Computed values

a free-standing (-111) film of 8 cation layers cut from monoclinic (P21/c) ZrO2, with 4 × (O replaced by 2 F) on each face per 44 Å² cell by r2SCAN+rVV10 (remark: not checked against measurements) → interlayer relaxation between cation layers 1 and 2 relative to the bulk (numbered from the surface, averaged over both faces) 4.9 %, interlayer relaxation between cation layers 2 and 3 relative to the bulk (numbered from the surface, averaged over both faces) 0.1 %, interlayer relaxation between cation layers 3 and 4 relative to the bulk (numbered from the surface, averaged over both faces) 0.2 %, interlayer relaxation between cation layers 4 and 5 relative to the bulk (numbered from the surface, averaged over both faces) 0.1 %
LuPtAl (space group Pnma), r2SCAN structure, axes b < a < c by HSE06 + Boltzmann transport with a constant mean free path (remark: the same calculation in r2SCAN missed its lab check; the mean Hall coefficient's sign depends on the scattering that is assumed) → 295 K ordinary Hall coeff. (low field, B along a, − for electrons, + for holes) -1.50 ×10⁻¹⁰ m³/C, ordinary Hall coefficient for B ∥ b and ωcτ ≪ 1 at 295 K (RH < 0 for electrons) -1.15 ×10⁻¹⁰ m³/C, ordinary part of the weak-field Hall coefficient at 295 K for H//c (RH < 0 if electron-like) 2.04 ×10⁻¹⁰ m³/C, low-field ordinary Hall constant at 295 K, averaged over field directions (positive if hole-like) -0.204 ×10⁻¹⁰ m³/C
Mg-Ti co-doped wurtzite AlN with 25% Mg and 25% Ti on the cation sites, zero stress, single Al24Mg12Ti12N48 SQS, homogeneous polarization switching via the nonpolar h-BN-like phase by DFT-PBEsol (remark: not checked against measurements; probably an upper bound) → ferroelectric switching barrier 27.4 meV per formula unit
cubic ZnSe (space group F-43m), coherent (111) twin boundary, periodic rotation twins 36 Å apart, stretched equally by 2% along both in-plane directions by DFT-r2SCAN (remark: not checked against measurements; a shift away from the gap comes only from the repetition) → calculated bandgap narrowing -0.013 eV, ΔE_VBM (E_VBM minus that of the perfect crystal) -0.005 eV, conduction band offset relative to the perfect crystal (positive upward) 0.008 eV
perovskite SrTiO3 with 1 In substituting for Ti and 1 H interstitial per 4 formula units, minimum-energy configuration among those sampled, fully optimized, P1 symmetry, a ≤ b ≤ c in pseudocubic notation, monodomain, clamped-cell response at 0 K by r2SCAN+rVV10 with PBEsol's Born charges and ε∞ (remark: this method missed its lab check; the cell is polar, so this may be a frozen ferroelectric's response; omits the quantum motion that keeps real SrTiO3 non-polar) → secant permittivity along b between ±1 MV/cm 107, induced polarisation along the b axis at 1 MV/cm, in the stiffer sense 8.71 μC cm⁻², stored energy density at 1 MV/cm along the b axis for the stiffer field polarity 3.23 J/cm³, ΔPb from 0 to 1 MV/cm (E ∥ b, softer sense) 10.13 μC cm⁻², charged energy density for a b-axis field of 1 MV/cm with the dielectrically softer polarity 3.57 J/cm³
orthorhombic Al6Re (space group Cmcm), point defect V(Al) by r2SCAN + transition-state theory with r2SCAN vibrations (remark: this method missed its lab check on diffusion in compounds) → log10 of the defect diffusion coefficient along the a axis in cm²/s at 300 °C -9.3
gaseous Ga2(NMe2)4(Me)2 in the saturated vapor over solid Ga2(NMe2)4(Me)2, molecular crystal, P21/c, Z = 4 (primitive cell), ordered model of the disordered structure by PBE0-D4//rev-vdW-DF2 (remark: the same calculation in rev-vdW-DF2 missed its lab check on differences between like compounds; melting and decomposition are ignored; this method overstates metal-organics' vapor pressures, on average over tenfold) → mole fraction at the temperature giving a vapor pressure of 1 Torr 1
the gas-phase dissociative ionization e⁻ + MgF(NH2) → Mg(NH2)⁺ + F + 2 e⁻ by r2SCAN-D4//ωB97X-D3(BJ) (remark: not checked against measurements) → minimum energy thermochemically required for the reaction at 0 K 13.14 eV
otherwise H-saturated Si(110), reaction SiH3CH3(g) → SiH2CH3* + H* (dissociative adsorption) at two bonded surface atoms (bare Ge and bare Ge), in-plane supercell area 1.25 nm² by transition-state theory on rev-vdW-DF2//r2SCAN+rVV10 (remark: r2SCAN+rVV10 missed its lab check on barriers) → log10 r (r in s⁻¹ per free site), from the gas phase at 1 Torr and 400 °C -1.7, log10 r (r in s⁻¹ per free site), from the gas phase at 1 Torr and 600 °C -0.9, log10 r (r in s⁻¹ per free site), from the gas phase at 1 Torr and 800 °C -0.3, log10 r (r in s⁻¹ per free site), from the gas phase at 1 Torr and 1000 °C 0.1, log10[k(400 °C)/s⁻¹], starting from the adsorbed state 6.1, log10[k(600 °C)/s⁻¹], starting from the adsorbed state 7.5
L10 TiGa (space group P4/mmm), r2SCAN structure by r2SCAN + spin-orbit coupling + Boltzmann transport with a constant mean free path (remark: the same calculation in r2SCAN missed its lab check) → 295 K ordinary Hall coeff. (low field, B along a, − for electrons, + for holes) -0.339 ×10⁻¹⁰ m³/C, ordinary part of the weak-field Hall coefficient at 295 K for H//c (RH < 0 if electron-like) -0.328 ×10⁻¹⁰ m³/C, low-field ordinary Hall constant at 295 K, averaged over field directions (positive if hole-like) -0.335 ×10⁻¹⁰ m³/C
(10-10) face of AlN with one F adsorbed on each topmost Al site and one H on each topmost N site, etch step *AlF + HF(g) → *AlF-F + H (on 1 N) (HF splitting its H-F bond), A_cell = 0.93 nm² by r2SCAN+rVV10 → length of the newly formed Al–F bond in the product 1.67 Å
gaseous SnHF2, name: difluorohydridotin by ωB97X-D3(BJ) → Sn-H internuclear distance 1.735 Å, distance from central Sn to ligand F 1.921 Å, F-Sn-F bond angle 102 °, ∠F–Sn–H 106 °
a-In–Ga–Zn–O with cation ratio In:Ga:Zn = 2:1:2, O atom (of a hydroxyl; neighbours In at 2.12 Å (which has 6 O), In at 2.20 Å (5 O), Zn at 2.27 Å (5 O); H at 0.987 Å; 0.99 Å from the defect) at interstitial H (charge -1; as a hydroxyl; nearest metals Zn at 2.6 Å, In at 2.7 Å, In at 2.7 Å, In at 2.8 Å and Zn at 3.0 Å) by HSE06 on r2SCAN geometries (remark: such values missed their lab check; a learned potential made the glass; metals trap two of the electrons, and in HSE06 such forms are almost never as stable as charge +1; includes a lasting rearrangement of the glass) → C_Q(¹⁷O) -5.50 MHz, asymmetry parameter η of the electric field gradient tensor 0.67
chlorine incorporated on the aluminum sublattice at the Σ5 (310) symmetric tilt grain boundary about [001] in CsCl-type NiAl, solute coverage 1.29 atoms/nm² by r2SCAN + Landauer transport (remark: this method missed its lab check on pure metals' clean boundaries; may not be converged) → increase in resistance-area product over the clean boundary 0.188 fΩ m², Sharvin-corrected specific resistance 0.763 fΩ m², mean electron reflectance 43.3 %, G/A (Landauer) 0.5676 ×10¹⁵ S/m²
pristine (100) surface of TiN, trichloro(cyclopentadienyl)hafnium adsorbed, in-plane cell area 1.16 nm² by transition-state theory on optB88-vdW//r2SCAN+rVV10 (remark: not checked against measurements) → Arrhenius Ea for molecular desorption at 250 °C 2.32 eV, log10 of the molecular desorption rate constant in s⁻¹ at 150 °C -8.2, log10 of the molecular desorption rate constant in s⁻¹ at 250 °C -2.9, log10 of the molecular desorption rate constant in s⁻¹ at 350 °C 0.7, log10 of the molecular desorption rate constant in s⁻¹ at 450 °C 3.2
bond scission in adsorbed NCCN to give 2 CN* on Ir(211) by harmonic transition-state theory on optB88-vdW//rev-vdW-DF2 (remark: the same calculation in rev-vdW-DF2 missed its lab check on barriers) → log₁₀ of the forward rate constant kf (s⁻¹) at 200 °C 8.5, log₁₀ of the forward rate constant kf (s⁻¹) at 300 °C 9.4, log₁₀ of the forward rate constant kf (s⁻¹) at 400 °C 10.1, 300 °C reverse rate constant per site at unit coverages, log10(k/s⁻¹) -0.9